First-principles data

Crystal  Symmetry  Case  Functional  ΔHf [eV/atom]  expt.
Th-Os-Ga compound Th2OsGa  Fm-3m, #225  -  r2SCAN meta-GGA  -0.20  -
RbBe(BF4)F2  Pm, #6  -  r2SCAN meta-GGA  -3.23  -
zinc iron aluminum telluride Zn3Fe2Al4Te12  I-42m, #121  -  r2SCAN meta-GGA  -0.43  -
nickel scandium oxide NiSc2O5  P-1, #2  -  r2SCAN+U  -2.69  -
GeSbBr8  R-3m  -  r2SCAN+rVV10  -0.55  -
bismuth indium telluride Bi3InTe6  P21/c, #14  nonmagnetic calculation  r2SCAN+rVV10  -0.30  -
cubic perovskite BaMoO3  -  -  vdW-DF3-opt2  -2.65  formation enthalpy = -289 kcal/mol (298 K)
Cu4SnTe4  P-3m1  -  r2SCAN+rVV10  -0.07  -
FeIn2SiSe6  C2  -  r2SCAN+rVV10  -0.54  -
FeSiO3  C2/c  -  r2SCAN+U  -2.48  FeSiO3 (ferrosilite, Pbca): formation enthalpy = -1195.2 kJ/mol (298.15 K)
Ta-Ni-Ga compound Ta3Ni2Ga  C2/m, #12  -  r2SCAN meta-GGA  -0.32  -
platinum copper antimonide Pt4CuSb3  R-3m, #166  -  r2SCAN+rVV10  -0.35  -